We ran HSE06 on P replacing Y in YAl3N4 (space group Cm, monoclinic) (chemically ordered alloy) (remark: the host's gap may be too narrow) and found that its (2+/0) level relative to the valence band maximum is 3.51 eV and its (2+/0) level's depth below the conduction band minimum is 0.23 eV. We ran HSE06 on Na on Al's site in ScAl7N8 (space group Cm) (an ordered alloy, on the 2a site with 4 N neighbours at a mean 1.91 Å) (remark: a lower state may be missing; a charge may not be stable; the host's gap may be too narrow) and found that its (−/2−) level relative to the valence band maximum is 1.74 eV and its (−/2−) level's depth below the conduction band minimum is 3.64 eV. We ran r²SCAN with HSE06 band edges on Ca replacing Si in zinc-blende GeSi (remark: a charge may not be stable) and found that its (−/2−) level relative to the valence band maximum is 0.72 eV and its (−/2−) level's depth below the conduction band minimum is 0.37 eV. We ran HSE06 on interstitial Au in 4H-SiC (space group P63mc) (net spin 0 μB at charge +1 and 1 μB at charge 0, in a metastable form at charge +1) (remark: one charge is never the lowest (negative U)) and found that its (+/0) level relative to the valence band maximum is 2.00 eV and its (+/0) level's depth below the conduction band minimum is 1.14 eV. We ran HSE06 on the vanadium-on-zirconium defect in a suspended monolayer of 1T-ZrSe2 (remark: depends on the cell's size; the carrier is lower when delocalised; such values missed their lab check) and found that its (2+/+) level relative to the valence band maximum is -0.26 eV, its (2+/+) level's depth below the conduction band minimum is 1.47 eV, its (+2/+1) transition level referenced to vacuum is -6.44 eV, its (+/0) level relative to the valence band maximum is -0.24 eV, its (+/0) level's depth below the conduction band minimum is 1.45 eV and its (+1/0) transition level referenced to vacuum is -6.42 eV. We ran G0W0@r²SCAN + r²SCAN relaxation energies on Ti replacing Si in disilicon dinitride oxide (space group Cmc2_1, orthorhombic) (remark: less sure for a partly filled d or f shell; the host's gap may be too narrow; not converged with the cell's size; not checked against measurements) and found that its (0/−) level relative to the valence band maximum is 4.99 eV. When Ag replacing Pb in antiferroelectric lead zirconate (Wyckoff letter h, multiplicity 4, 8-fold coordinated by O, mean bond length 2.73 Å) is calculated with r²SCAN with HSE06 band edges (remark: less sure for a partly filled d or f shell; a charge may not be stable; the host's gap is unsure; this method missed its lab check), the (−/3−) level relative to the valence band maximum is 3.58 eV and the (−/3−) level's depth below the conduction band minimum is 0.27 eV. When Sc replacing Si in α-silicon nitride (space group P31c, trigonal) (Wyckoff 6c, CN = 4 (N), d_avg = 1.74 Å) is calculated with HSE06 (remark: less sure for a partly filled d or f shell; the host's gap may be too narrow; not checked against measurements), the (+/−) level relative to the valence band maximum is 0.89 eV and the (+/−) level's depth below the conduction band minimum is 5.24 eV. We ran r²SCAN on As replacing O in beta-gallium oxide (O site type: 4 × Ga at mean 2.01 Å, spin polarization 1 μB at q = +4 and 0 μB at q = +3) (remark: it has rearranged away from the named sites; one charge is never the lowest (negative U); an unsure charge correction; this method missed its lab check) and found that its (4+/3+) level relative to the valence band maximum is 1.01 eV and its (4+/3+) level's depth below the conduction band minimum is 2.01 eV. We ran HSE06 on Cr in an interstitial position in B-tantalum pentoxide (remark: a lower state may be missing; less sure for a partly filled d or f shell; the host's gap is unsure; this method missed its lab check) and found that its (2+/0) level relative to the valence band maximum is 4.33 eV and its (2+/0) level's depth below the conduction band minimum is 0.43 eV. When free-standing 2H-MoTe2 monolayer with Co at the Mo site is calculated with HSE06 (remark: such values missed their lab check), the (0/−) level relative to the valence band maximum is 0.93 eV, the (0/−) level's depth below the conduction band minimum is 0.64 eV and the (0/-1) transition level referenced to vacuum is -4.29 eV. We ran HSE06 on Zn replacing Sn in rutile tin dioxide (remark: the host's gap may be too narrow) and found that its (+/−) level relative to the valence band maximum is 1.07 eV, its (+/−) level's depth below the conduction band minimum is 1.79 eV, its (−/2−) level relative to the valence band maximum is 1.10 eV and its (−/2−) level's depth below the conduction band minimum is 1.76 eV. When Cr replacing Te in alpha-tellurium dioxide is calculated with r²SCAN with HSE06 band edges (remark: less sure for a partly filled d or f shell; the host's gap may be too narrow; this method missed its lab check), the (2+/+) level relative to the valence band maximum is 1.12 eV, the (2+/+) level's depth below the conduction band minimum is 3.05 eV, the (+/0) level relative to the valence band maximum is 1.44 eV, the (+/0) level's depth below the conduction band minimum is 2.73 eV, the (0/−) level relative to the valence band maximum is 1.75 eV and the (0/−) level's depth below the conduction band minimum is 2.42 eV. When W in an interstitial position in alpha-alumina is calculated with HSE06 (remark: a lower state may be missing; spin-orbit coupling matters here, and is left out; less sure for a partly filled d or f shell; the host's gap may be too narrow; the guest may have taken a host atom's site; this method missed its lab check), the (5+/4+) level relative to the valence band maximum is 1.90 eV, the (5+/4+) level's depth below the conduction band minimum is 6.21 eV, the (4+/3+) level relative to the valence band maximum is 3.08 eV, the (4+/3+) level's depth below the conduction band minimum is 5.03 eV, the (3+/2+) level relative to the valence band maximum is 4.62 eV and the (3+/2+) level's depth below the conduction band minimum is 3.49 eV. When Zn in an interstitial position in hexagonal lanthanum oxide is calculated with G0W0@r²SCAN + r²SCAN relaxation energies (remark: a lower state may be missing; r2SCAN misplaces the host's 4f levels; a charge may not be stable; the host's gap may be too narrow; not converged with the cell's size; not checked against measurements), the (3−/4−) level relative to the valence band maximum is 5.46 eV. When Mn replacing Zn in zinc oxide (μ_tot(q = +1) = 4 μB, μ_tot(q = 0) = 5 μB) is calculated with HSE06, the (+/0) level relative to the valence band maximum is 1.11 eV and the (+/0) level's depth below the conduction band minimum is 1.43 eV.